formula; system; functional; remark; ⁶⁹Ga isotropic hyperfine coupling [MHz]; Ga-69 dipolar hyperfine constant A_dip (A∥ = A_iso + 2A_dip) [MHz]
monoclinic gallium sesquioxide; oxygen vacancy defect paired with a calcium dopant on a gallium site, charge +3, spin 1, on the Ga site with 4 O at a mean 1.84 Å and the O site with 3 Ga at a mean 1.91 Å, about C1 symmetry, nucleus: Ga with 6 O at 1.92 to 2.07 Å, 2.07 Å from the atom with the most spin, mean of 2 alike; PBEsol on HSE06 geometries; the isotropic part lacks core polarization; -24.7; -0.28